{"formula": "bare Al(111) surface", "case": "N atom (bonded to 2 C and Ti, and to Al of the surface; one of 2 alike) of intact adsorbed Ti(NMe2)4, surface coverage 0.91 nm⁻²", "xc": "r²SCAN ΔSCF on r²SCAN+rVV10 geometries", "remark": "its lab check passed, but had no case like this; partly dissociated, with a bond stretched by over 18%", "E_B(N 1s) (E_F = 0, calibrated to one experimental line) [eV]": 398.60}
{"formula": "single Sc atom on free-standing monolayer 1H-MoSe₂ with one Se of the top layer substituted by O", "xc": "rev-vdW-DF2 on r²SCAN+rVV10 geometries", "remark": "the same calculation in r2SCAN+rVV10 missed its lab check", "depth of the deepest binding site below the free-atom energy (positive if bound) [eV]": 3.52, "transition-state energy for penetration relative to the free atom [eV]": -0.76, "energy at the most stable site relative to an adatom on the pristine sheet [eV]": -1.64, "saddle-point energy for permeation through the sheet, relative to an adatom on the pristine sheet [eV]": 1.12}
{"formula": "the aqueous cleavage of the W-O bond of WO2(OH)-OWO2OH (a cluster model of WO3) by HF2⁻", "case": "2 further explicit waters, etchant at 1 mol/L, a path on which the metal first binds the new group", "xc": "r²SCAN-D4/SMD//B3LYP-D4", "remark": "this method missed its lab check; no saddle was found, so a constrained structure stands in for it; includes the metal's uptake of water; the metal may hold too few waters; forms with a further bridge, which can be much lower, were left out", "G_rel of the 3rd TS (W-O bond-breaking step, T = 25 °C, zero at isolated reactants) [kJ/mol]": -61.5}
{"formula": "the reaction Rh(EtCp)(CO)2(g) + 0.1786 CH3CH2OH(g) → Rh(s) + 5/7 cyclo[C(CHCH3)CHCHCHCH](g) + 2.179 CH2CO(g)", "xc": "optB88-vdW//rev-vdW-DF2", "remark": "this method missed its lab check, putting depositions too far uphill", "electronic energy of reaction [eV]": 2.76, "Gibbs reaction energy at 200 °C, all gases at 1 bar each [eV]": 1.18, "Gibbs reaction energy at 300 °C, all gases at 1 bar each [eV]": 0.90, "Gibbs reaction energy at 400 °C, all gases at 1 bar each [eV]": 0.62}
{"formula": "bare InAs(110)", "case": "F atom (in F5W; bonded to W; F-W 1.89 Å) of the adsorbed product of the step WF6 → WF5* + F*, coverage 0.64 per nm²", "xc": "r²SCAN ΔSCF on r²SCAN+rVV10 geometries", "remark": "its lab check passed, but had no case like this; the product may have lower forms; less sure, as electrons probably drifted into a level that the hole pulls down", "F 1s BE (vs. E_vac of the adsorbate-free surface, one-point calibration to experiment) [eV]": 689.08}
{"formula": "GaN(0001) with 75% of the surface Ga atoms terminated by OH and 25% by H₂O, after adsorption of 3.8 HF/nm²", "case": "reaction HF(g) → HF(surface, split or whole), simulation cell with a 1.05 nm² cross-section parallel to the surface", "xc": "rev-vdW-DF2//r²SCAN+rVV10", "remark": "not checked against measurements; a rebuilt layer, which a real surface needn't reach; the polar slab has an unscreened field; the starting surface has a lower form", "avg. reaction energy, zero to current coverage [eV]": -1.31, "incremental reaction energy, averaged from 1.9 per nm² up to this coverage [eV]": -1.21}
{"formula": "wurtzite AlN", "case": "Al-site Ir, net magnetization 1 μB (q = -3), 0 μB (q = -4)", "xc": "HSE06 hybrid DFT", "remark": "an unsure charge correction; such barriers missed their lab check, and real ones can be far lower", "classical electron capture barrier at charge -3 from the configuration coordinate diagram [eV]": 0.21, "Marcus activation energy for electron capture by the defect in charge state -3 [eV]": 0.19}
{"formula": "Mg-Ta codoped zincblende GaN with 4.17% and 2.08% of the cations replaced, respectively", "case": "fully relaxed, single Ga₄₅Mg₂TaN₄₈ SQS", "xc": "HSE06 on r²SCAN+rVV10 geometries", "remark": "this method missed its lab check", "calculated band gap (counting any defect levels) [eV]": 2.74}
{"formula": "TaSi₂", "sg": "P6₂22", "case": "freestanding nanowire (growth direction [0001], diameter 0.65 nm), 15-atom Ta₅Si₁₀ repeat unit", "xc": "PBEsol on rescaled r²SCAN geometries", "remark": "not checked against measurements; partly reconstructed from the ideal cut", "per-atom excess energy E_exc vs. bulk (0 K) [eV/atom]": 1.206, "excess energy per unit nominal surface area at 0 K [J m-2]": 2.18}
{"formula": "HCOOH* → HCOO* + H* on Ru(0001) precovered with 2.9 CH₂CHCH₂/nm²", "case": "1.02 nm² of surface per periodic cell", "xc": "harmonic transition-state theory on optB88-vdW//rev-vdW-DF2", "remark": "the same calculation in rev-vdW-DF2 missed its lab check on clean surfaces' barriers; any barrier to entering the layer is left out", "log10 of the reactive sticking coefficient at 300 °C, neglecting site blocking by the layer": 0.0}
{"formula": "RuTi", "sg": "Pm-3m", "case": "Ni migration by the vacancy mechanism, on Ru's site, paired with a vacancy of Ru", "xc": "r2SCAN meta-GGA", "remark": "not checked against measurements; an upper bound; activation energies built on it missed their lab check", "migration barrier in all three dimensions [eV]": 4.11, "E_saddle,max (solute hops) − E_min (solute–vacancy pair) [eV]": 3.54}
{"formula": "Al-on-Si substitution at the tetragonal-MoSi₂(110)/Ru(0001) coincidence interface", "case": "minimum-energy site, one solute / 1.24 nm², 7:19 surface supercell match, θ = 4.2°, Ru strains 1.6% and 1.3%", "xc": "r2SCAN meta-GGA", "remark": "an idealized interface, with no sites tried inside the Ru", "r_min(Al–Si) measured from the solute [Å]": 2.51, "r_min(Al–Ru) measured from the solute [Å]": 2.53, "r_min(Al–Mo) measured from the solute [Å]": 2.62, "q_Bader of the Al solute [e]": 2.00, "V_Vor(Al solute) [Å^3]": 13.7}
{"formula": "freestanding ZrO₂ membrane with (101) faces and 6 cation layers, derived from the tetragonal P42/nmc polymorph", "case": "indexed on a 3.6 × 3.6 × 5.2 Å cell, clean surfaces, 1 Y substituting for Zr and 1 interstitial H per 45 Å² cell, dopants in the surface cation layer", "xc": "one-shot HSE06 on r²SCAN+rVV10 orbitals and geometries", "remark": "not checked against measurements; the k-mesh can miss a band edge", "vacuum level on the side nearer the dopants minus the valence band edge energy [eV]": 6.62, "IE (face away from the dopants) [eV]": 7.89, "dopant-side electron affinity [eV]": 1.16, "χ (surface far from the dopants) [eV]": 2.43, "calculated band gap (counting any surface states) [eV]": 5.46}
{"formula": "single S atom on free-standing nanoporous graphene (one hexagon of six C atoms removed, 6 pore-edge atoms substituted by N)", "xc": "RPBE-D3(0) on r²SCAN+rVV10 geometries", "remark": "barely checked against measurements", "energy relative to an adatom on the pristine sheet, at its deepest site [eV]": -0.96}
{"formula": "non-crystalline CaMgSi₂O₆", "case": "reaction Ca-O + NH3 → Ca-NH2 + H-O of one molecule with one Ca-O bond, calcium–oxygen bond of 2.44 Å taken as representative, attacked calcium with 5 O neighbours, leaving oxygen bonded to 1 Si, 1 Mg and 2 Ca at 90°, 95° and 123° to the bond", "xc": "rev-vdW-DF2 on r²SCAN+rVV10 geometries", "remark": "barely checked against measurements; a learned potential made the glass; other bonds change too; probably about 0.2 eV too low, to judge by coupled cluster on molecules; the search is unsure in glasses with a metal; a higher saddle may lie on the way", "transition state energy E_TS (referenced to the free gas and pristine glass) [eV]": 2.30, "reaction barrier measured from the molecule's most stable state beside the bond [eV]": 1.80}
{"formula": "a-HfO₂ between two W(110) contacts (6.2 extra O/nm²)", "case": "Hf atom (bonded to 7 O at 2.04 to 2.50 Å; bonded to the added O; 3.2 Å into the amorphous HfO2 from the electrode's outer plane) at interstitial O (1.4 Å outside the electrode's outer plane) in a stack", "xc": "r2SCAN meta-GGA", "remark": "one small model of the interface; the stack has a lower, rebuilt form", "net atomic charge of Hf from Bader analysis of the ground state [e]": 2.71, "increase in electron population on the core-hole atom from states within about 1 eV of the Fermi energy": 0.46}